trigonal ordered Cd0.5Hg0.5Te in P3m1 / PET-OMat-S (machine-learned potential) / formation energy from the elements: -0.31 eV atom⁻¹
monoclinic NbSnS3Se in Cm / r2SCAN+D3(BJ) / volume: 23.1 Å³ per atom